Calculated properties

Compound	Case	Theory	Remark	Jump distance [Å]	Greatest start-to-end displacement of an atom of the glass matrix in the activated hop [Å]	Single-hop migration barrier from the shallower site (coarser settings) [eV]	Hopping barrier for that one jump from its deeper minimum, using coarser settings [eV]
non-crystalline LaAlO3	one Ne atom, at one cell's bottleneck, in a ring of 2 Al, 2 La and 4 O atoms, centred 1.82 Å from the nearest atom of the undisturbed glass, closest contact Ne to O 2.22 Å	r2SCAN+rVV10	a learned potential made the glass	6.7	0.3	1.25	1.53
amorphous Sc2O3	one H2 molecule, at one cell's bottleneck, in a ring of 4 Sc and 4 O atoms, centred 1.4 Å from the nearest atom of the undisturbed glass, closest contact H to O 1.59 Å	r2SCAN+rVV10	a learned potential made the glass; bonds of the glass change; for the intact gas, which may also react with the glass; a lower path may be missing	5.0	0.3	1.19	1.27